First-principles data

Compound  Case  Theory  Remark  Result
formation of SiF3(OH) and SiH4 from SiF3(SiH3) and H2O in aqueous solution  undissociated molecules at 1 mol/L in pure water, no explicit solvent  ωB97M-V/SMD//B3LYP-D4  checked against only a few measurements  Gibbs energy of reaction at 25 °C -119.7 kJ/mol; electronic energy of reaction -105.2 kJ/mol
aqueous reaction HF + H6O9Si3 (SMILES O[Si]1(O)O[Si](O)(O)O[Si](O)(O)O1) → Si(OH)3(OSi(OH)2(OSiF(OH)2))  undissociated molecules at 1 mol/L in pure water, no explicit solvent  r2SCAN-D4/SMD//B3LYP-D4  checked against only a few measurements; the continuum hydrates HF too weakly  Gibbs energy of reaction at 25 °C -23.5 kJ/mol
formation of H2O and Si(OH)(SiH3)(OSiH3)2 from H2O2 and Si(OH)(SiH3)2(OSiH3) in aqueous solution  undissociated molecules at 1 mol/L in pure water, no explicit solvent  LC-ωPBE-D3(BJ)/SMD//B3LYP-D4  checked against only a few measurements  Gibbs energy of reaction at 25 °C -534.8 kJ/mol
formation of GeH4 and GeHF(OH)(GeH3) from H2O and GeHF(GeH3)2 in aqueous solution  undissociated molecules at 1 mol/L in pure water, no explicit solvent  DLPNO-CCSD(T)/CBS//B3LYP-D4 plus ωB97M-V/SMD solvation  checked against only a few measurements  Gibbs energy of reaction at 25 °C -11.3 kJ/mol
the aqueous reaction H2O2 + Zr(OH)3(NHZr(OH)3) → Zr(OH)3(OOH) + Zr(OH)3(NH2)  undissociated molecules at 1 mol/L in pure water, no explicit solvent  r2SCAN-D4/SMD//B3LYP-D4  checked against only a few measurements  Gibbs energy of reaction at 25 °C -82.7 kJ/mol
aqueous reaction SiF3(N(SiH3)2) + H2SO4 → SiF3(OS(O)2(OH)) + SiH3(NHSiH3)  undissociated molecules at 1 mol/L in pure water, no explicit solvent  PBE0-D3(BJ)/SMD//B3LYP-D4  checked against only a few measurements  Gibbs energy of reaction at 25 °C 13.3 kJ/mol
formation of SiHF(SiH3)2 and H2O from HF and SiH(OH)(SiH3)2 in aqueous solution  undissociated molecules at 1 mol/L in pure water, no explicit solvent  DLPNO-CCSD(T)/CBS//B3LYP-D4 plus ωB97M-V/SMD solvation  checked against only a few measurements; the continuum hydrates HF too weakly  Gibbs energy of reaction at 25 °C -31.5 kJ/mol
formation of SiF3(OH) and SiF2(OH)2 from H2O and SiF2(OH)(OSiF3) in aqueous solution  undissociated molecules at 1 mol/L in pure water, no explicit solvent  r2SCAN-D4/SMD//B3LYP-D4  checked against only a few measurements  Gibbs energy of reaction at 25 °C -10.7 kJ/mol
formation of P(O)(OH)2(OHfF3) and Si(OH)4 from H3PO4 and Si(OH)3(OHfF3) in aqueous solution  undissociated molecules at 1 mol/L in pure water, no explicit solvent  ωB97M-V/C-PCM//B3LYP-D4  checked against only a few measurements  Gibbs energy of reaction at 25 °C 8.6 kJ/mol
reaction H2O2 + Si(OH)3(OSi(OH)3) → Si(OH)3(OOH) + Si(OH)4 in aqueous solution  undissociated molecules at 1 mol/L in pure water, no explicit solvent  r2SCAN-D4/SMD//B3LYP-D4  checked against only a few measurements  Gibbs energy of reaction at 25 °C 21.1 kJ/mol
reaction HCl + Ge(OH)3(OGeF2(OH)) → GeF2Cl(OH) + Ge(OH)4 in aqueous solution  undissociated molecules at 1 mol/L in pure water, no explicit solvent  ωB97M-V/C-PCM//B3LYP-D4  checked against only a few measurements  Gibbs energy of reaction at 25 °C -15.7 kJ/mol
formation of SiF3(OP(O)(OH)2) and SiH3(NH2) from SiF3(NHSiH3) and H3PO4 in water  undissociated molecules at 1 mol/L in pure water, no explicit solvent  ωB97M-V/SMD//B3LYP-D4  checked against only a few measurements  Gibbs energy of reaction at 25 °C -6.0 kJ/mol; electronic energy of reaction -6.4 kJ/mol